Computed values

At the r2SCAN on HSE06 geometries level, the vacancy-Cl pair ($\mathrm{V_{Si}}$–$\mathrm{Cl_{C}}$) in 4H-SiC [#186] (4H polytype, charge +2, spin 3/2, on the hexagonal site of Si and the quasi-cubic site of C, about Cs symmetry, nucleus: Si with 4 C at 1.84 to 1.90 Å, 1.84 Å from the atom with the most spin) (remark: a state with opposed spins is lower; the ground state is unsure) shows a spin-up minus spin-down electron count in the atom's Voronoi cell of 0.008 electrons. At the PBEsol on HSE06 geometries level, C on Si's site in β-Si3N4 [P63/m] (charge -1, spin 1/2, about C1 symmetry, nucleus: Si with 4 N at 1.72 to 1.79 Å, 3.0 Å from the atom with the most spin) (remark: this charge is never the stable one) shows a spin-up minus spin-down electron count in the atom's Voronoi cell of 0.028 electrons. According to PBEsol on HSE06 geometries, Au on Si's site next to C on Si's site in diamond cubic Si [Fd-3m] (charge -1, spin 1, about C3v symmetry, nucleus: Si with 4 Si at 2.36 to 2.37 Å, 5.97 Å from the atom with the most spin, mean of 6 alike) has a spin-up minus spin-down electron count in the atom's Voronoi cell of 0.035 electrons. According to DD-PBE0 on HSE06 geometries, an oxygen divacancy ($\mathrm{V_{O}}$–$\mathrm{V_{O}}$) in ordered Hf$_{0.5}$Zr$_{0.5}$O$_{2}$ [#7] (polar orthorhombic phase, Hf and Zr in alternate (001) planes, charge -1, spin 1/2, on the O site with 2 Hf and 2 Zr at a mean 2.19 Å and the O site with 2 Hf and 2 Zr at a mean 2.19 Å, about C1 symmetry, nucleus: Hf with 7 O at 2.04 to 2.26 Å, 3.5 Å from the atom with the most spin) (remark: this charge is never the stable one) has a spin-up minus spin-down electron count in the atom's Voronoi cell of 0.011 electrons. At the r2SCAN on HSE06 geometries level, a Fe-for-Sn substitution ($\mathrm{Fe_{Sn}}$) in rutile SnO$_{2}$ [#136] (charge -1, spin 5/2, about D2h symmetry, nucleus: Sn with 6 O at 2.06 to 2.07 Å, 5.86 Å from the atom with the most spin, mean of 4 alike) shows a spin-up minus spin-down electron count in the atom's Voronoi cell of 0.000 electrons. At the r2SCAN on HSE06 geometries level, the vacancy-As pair ($\mathrm{V_{Si}}$–$\mathrm{As_{Si}}$) in α-quartz SiO$_{2}$ (charge 0, spin 1/2, about C1 symmetry, nucleus: Si with 4 O at 1.60 to 1.61 Å, 4.13 Å from the atom with the most spin) shows a spin-up minus spin-down electron count in the atom's Voronoi cell of 0.000 electrons. According to r2SCAN on HSE06 geometries, C on O's site next to F on O's site in monoclinic HfO2 [P21/c] (charge +2, spin 1/2, on the O site with 3 Hf at a mean 2.08 Å and the O site with 3 Hf at a mean 2.08 Å, about C1 symmetry, nucleus: C with 1 O at 1.45 Å and 2 Hf at 2.18 to 2.20 Å, part of the defect and with the most spin) has a spin-up minus spin-down electron count in the atom's Voronoi cell of 0.722 electrons. At the PBEsol on HSE06 geometries level, a vacancy of Si next to interstitial H in zinc-blende SiGe [F-43m] (an ordered alloy, charge -1, spin 1, about C3v symmetry, nucleus: Ge with 4 Si at 2.40 to 2.42 Å, 4.09 Å from the atom with the most spin, mean of 6 alike) shows a spin-up minus spin-down electron count in the atom's Voronoi cell of 0.029 electrons. At the r2SCAN on HSE06 geometries level, the vacancy-N pair ($\mathrm{V_{O}}$–$\mathrm{N_{O}}$) in Si$_{2}$N$_{2}$O [#36] (charge +2, spin 1/2, about Cs symmetry, nucleus: Si with 1 O at 1.62 Å and 3 N at 1.71 to 1.73 Å, 3.88 Å from the atom with the most spin, mean of 2 alike) shows a spin-up minus spin-down electron count in the atom's Voronoi cell of 0.000 electrons. According to PBEsol on HSE06 geometries, the vacancy-Si pair ($\mathrm{V_{Zn}}$–$\mathrm{Si_{Zn}}$) in wurtzite ZnO (charge +1, spin 1/2, about C1 symmetry, nucleus: Si with 4 O at 1.62 to 1.67 Å, part of the defect, 5.28 Å from the atom with the most spin) has a spin-up minus spin-down electron count in the atom's Voronoi cell of 0.000 electrons.